DFT-LDA gives Sb_i⁰ in BiSb3Te6 [Cm, no. 8] (supercell size: 30 atoms, reference: pure elements) a defect formation energy of 1.52 eV.
DFT (PBEsol) gives a neutral Si vacancy (site 2 of 3) in SrSi2 [Pnma] (24-atom cell) a mean outward shift of the defect site's first shell of neighbours of 0.168 Å and a largest shift of a host atom of 0.894 Å.
DFT-LDA predicts that a free-standing 2D crystal of α-gallium germanium telluride (2L) has an ionization potential of 4.69 eV.
rev-vdW-DF2 predicts that Mo_Se⁰ (site 3 of 3) in ordered MoS1.25Se0.75 [P3m1, no. 156] (36-site supercell) has a mean outward shift of the defect site's first shell of neighbours of -0.104 Å and a largest shift of a host atom of 0.111 Å.
LDA (VWN) predicts that face-centered cubic gold has a density of states within about 0.2 eV of the Fermi level of 0.292 states/eV per atom and a mean Fermi velocity of 13.20 10⁵ m/s.
r2SCAN meta-GGA gives Sn_i⁰ in Sn2CGe [P-4m2, no. 115] (supercell size: 32 atoms, reference: pure elements) a defect formation energy of 2.69 eV.
DFT-LDA predicts that a (0001)-oriented film of AgCu3O2 (slab thickness of about 12 Å, indexed in the ordered cell, O atoms nearest the surface replaced with S) has an electron affinity of 4.41 eV.
PET-OMat-S (machine-learned potential) predicts that Al_Pt⁰ in RhPtAl2 [P4/mmm, no. 123] (referenced to the elemental phases, 32 atoms per supercell, biaxial ε∥ = -2.25% in (001)) has a defect formation energy of 1.62 eV.
r2SCAN meta-GGA gives the (11-20) surface of ZrSiC2 [R3m] (9.9 Å film) a mean distance to the nearest neighbour of 1.934 Å, a distance between the film's outermost nuclei of 8.689 Å and a shortest distance between two atoms of 1.811 Å.
DFT (PBEsol) predicts that tetragonal silver monoxide(001) (9.2 Å thin film) has a work function of 5.05 eV.
DFT-LDA predicts that Mn_Nb (3-fold site) in Ta2Nb2C3 [R3m, no. 160] (site fraction 1/8) has a density of states within about 0.4 eV of the Fermi level of 0.407 states/eV per atom, a spin polarisation near the Fermi level of 2.33 %, a net spin moment of the cell of 1.895 μB and a largest spin moment on one atom of 2.017 μB.
rev-vdW-DF2 gives a sheet of 2H-WS2 [P63/mmc] (4 layers) a cleavage energy of 0.39 J/m².